## a bilayer of H-WSeTe (Se-W-Te from the bottom) sliding from AbA BaB to AbA CbC stacking, sites lettered from the bottom, anions in capitals
DFT-LDA results
remark: not checked against measurements
peak interlayer shear stress (out of AbA BaB stacking): 947 MPa

## W (Im-3m), step along [-111] on the (211) surface, unreconstructed, one layer high, from the vicinal (523) surface with terraces 11.2 Å wide, for the W atom with 10 neighbours within 3.28 Å
DFT (PBEsol) results
outward displacement from the bulk site (normal to the vicinal surface): -0.09 Å
mean change in its bond lengths from the bulk: -1.7 %
centre of its occupied d states (relative to the Fermi level): -2.48 eV

## hafnium dioxide (Pca2_1, no. 29), defect pair of a C substitutional on O and a H interstitial defect, charge +3, at a 3-fold site of O, C1 symmetry, local vibrational mode: the 5th highest of 5, mainly a stretch of O-C
r2SCAN meta-GGA results
share of the mode's kinetic energy (on the defect's C): 0.61
share of the mode's kinetic energy (on an O 1.46 Å from the defect's C): 0.26
share of the mode's kinetic energy (on an O 1.44 Å from the defect's C): 0.06
share of the mode's kinetic energy (on the defect's H): 0.03

## initially bare 4H-SiC(11-20) after adsorption of 0.9 HF per nm², reaction HF(g) → HF(surface, split or whole), surface unit cell of 1.07 nm²
r2SCAN+rVV10 results
remark: this method missed its lab check on metals
mean reaction energy (from zero up to this coverage): -3.94 eV

## molybdenum monophosphide (P-6m2, no. 187), Cl interstitial defect, p(Cl2) = 1 bar, compound formation neglected
r2SCAN+rVV10 on rescaled r2SCAN geometries results
remark: not checked against measurements
log10 of the solubility in Cl atoms per host atom (100 °C): -90.9
log10 of the solubility in Cl atoms per host atom (400 °C): -52.8
log10 of the solubility in Cl atoms per host atom (800 °C): -35.1

## the reaction Ni(dmap)2* → Ni(CH3N(CH3)CHCH(CH3)O)(dmap)* + H* on Ni/Si-terminated NiSi(111) precovered with 1.3 dmap per nm², 1.54 nm² cell, dmap: 1-dimethylamino-2-propoxide
rev-vdW-DF2 results
remark: this method missed its lab check on clean surfaces' barriers; the clean surface was searched harder than the layer; further bonds break past the saddle
energy of the transition state less that on the clean surface, both relative to the gas: -0.04 eV

## Si self-diffusion along the Σ19 (331)[1-10] symmetric tilt grain boundary in diamond-cubic Si, charge 0
DD-PBE0 results
remark: not checked against measurements; not relaxed in its magnetic state; its electronic state is unsure
formation energy of the Si vacancy: 2.87 eV

## Ru(10-10) with its terrace covered by 1.1 Cl per nm², etch step *RuO3 + *Cl → RuO3Cl(g) (the Ru is an adatom, and takes Cl from the terrace), surface unit cell of 0.92 nm²
r2SCAN+rVV10 results
remark: r2SCAN+rVV10's magnetism here may be an artefact; the open-shell product is less sure
zero-point correction to the reaction energy (to the separated products): 0.00 eV

## ferroelectric LiTaO3 (R3c), P on Ta's site
DD-RSH-CAM results
lowest stable charge: -2 e

## the reaction Ni(CH2CHCH2)(Cp)* → Ni(CH2CHCH)(Cp)* + H* on Si-terminated NiSi2(111) precovered with 5.2 CH3 per nm², 1.15 nm² cell
harmonic transition-state theory on r2SCAN+rVV10//rev-vdW-DF2 results
remark: the same calculation in rev-vdW-DF2 missed its lab check on clean surfaces' barriers; may be too fast, as any rise to the separated fragments isn't counted
log10 of the forward rate constant in s⁻¹ (200 °C): 1.4
log10 of the forward rate constant in s⁻¹ (300 °C): 3.5
log10 of the forward rate constant in s⁻¹ (400 °C): 5.0
log10 of the reaction probability per collision from the gas (300 °C, if the layer doesn't block it): -8.1

## amorphous In-Ga-Zn oxide (In:Ga:Zn = 5:1:6), O atom (bonded to 2 In and 1 Ga; 2.99 Å from the defect) at an O vacancy with one H 3.2 Å away (charge -1; as H on metal; the missing O was bonded to 1 In, 1 Ga and 1 Zn; the metals nearest to the vacant site are In at 1.7 Å, In at 2.0 Å, In at 2.3 Å, Zn at 2.3 Å and Zn at 3.7 Å)
r2SCAN meta-GGA results
remark: not checked against measurements; a learned potential made the glass; the structure isn't a minimum in HSE06; metals trap two of the electrons, and in HSE06 such forms are almost never as stable as charge +1; without the cell's charged background, about 0.2 eV higher per unit of positive charge; with the core hole its sign may differ
initial-state O 1s binding-energy shift (relative to its element's mean in the defect-free film): -0.17 eV
initial-state O 1s binding-energy shift (relative to the same atom without the defect): -0.06 eV

## amorphous Hf2Si2O5N2, one N2 molecule, at one cell's bottleneck, centred 1.81 Å from the nearest atom of the undisturbed glass, closest contact N to Hf 2.11 Å
r2SCAN+rVV10 results
remark: not checked against measurements; a learned potential made the glass; bonds of the glass change; for the intact gas, which may also react with the glass
barrier to permeation (highest point of the easiest path through the glass, relative to the free gas): 3.92 eV
barrier to diffusion (highest point of the easiest path through the glass, relative to the lowest site): 3.05 eV
zero-point correction to the barrier to permeation: 0.09 eV

## Nb in the symmetric tilt Σ3(112)/[1-10] GB of fcc Cu, 0.63 nm² per solute atom
RPBE results
remark: only its sign in r2SCAN was checked against measurements
Rice-Wang change in the work of separation per solute atom (negative if embrittling) (solute left where the cleavage finds it): 0.48 eV

## amorphous 3:2:1 indium-gallium-zinc oxide, O atom (bonded to 3 In and 1 Zn; 2.90 Å from the defect) at an O vacancy holding one H (charge -1; as H on metal; the missing O was bonded to 2 In and 1 Ga; nearest metals Ga at 1.9 Å, In at 2.3 Å, In at 2.3 Å, In at 3.3 Å and In at 3.5 Å)
LAK on r2SCAN geometries results
remark: such values missed their lab check; a learned potential made the glass; it may ionize in a larger cell; metals trap two of the electrons, and in HSE06 such forms are almost never as stable as charge +1
quadrupole coupling C_Q of ¹⁷O: -3.25 MHz

## an O vacancy with 2 N in place of 2 O beside it near the interface of amorphous Al2O3 on ZnO(11-20), 0.5 Å into the amorphous Al2O3 from interface 1
r2SCAN meta-GGA results
remark: one site in one model; shallow levels aren't counted
stable charge with the Fermi level at the VBM of ZnO: 1 e
stable charge with the Fermi level at the CBM of ZnO: 0.00 e

## gas-phase reaction Re(CF3)(CO)5 → Re(CF3)(CO)4 + CO
ωB97M-V//PBE0-D3(BJ) results
remark: not checked against measurements
Gibbs energy of reaction at 700 K and 1 bar: 54 kJ/mol